At the DFT-HSE06 level, MgTiO3 (C2/m, #12) (+4.5% biaxial strain in the (001) plane, other dimensions held) shows a calculated bandgap of 4.5 eV. Measurements on unstrained MgTiO3 (R-3) find a band gap of 3.7 eV (298 K). At the GLLB-SC level, h-BN (+1% uniaxial strain along [0001]) shows a calculated bandgap of 6.4 eV. When unstrained BN (hexagonal, P63/mmc) is measured, the band gap is 6.4 eV (approximate). According to vdW-DF-cx, Zn3GeO4 (R3m, #160) has a calculated bandgap of 0.2 eV. According to DFT-PBE, Cs2Pt (P63/mmc) has a calculated bandgap of 1.7 eV. At the DFT-HSE06 level, an ultrathin sheet of ordered In0.5Ga0.5NbS2Se2 (on the lattice of ScInNb2S4Se4) shows a calculated bandgap of 0.4 eV. According to HSE06@PBE, CaPdF6 (R-3) (-3% biaxial strain in the (0001) plane) has a calculated bandgap of 4.5 eV. At the GW (G0W0 from PBE) level, Ba2Hf2N3F3 (P-4m2, #115) shows a calculated bandgap of 3.4 eV. According to DFT-HSE06, hexagonal YAlO3 (P63/mmc, #194) (at 4 GPa) has a calculated bandgap of 5.5 eV.